Computed values

Task: estimate the transition-state theory on CCSD(T)//PBE0-D3(BJ) result for the gas-phase reaction As(nPr)3 → AsH(nPr)2 + propene (remark: not checked against measurements).
Answer: log10 of the high-pressure rate constant in s⁻¹ (200 °C) -15.6, log10 of the high-pressure rate constant in s⁻¹ (300 °C) -10.4 and log10 of the high-pressure rate constant in s⁻¹ (400 °C) -6.7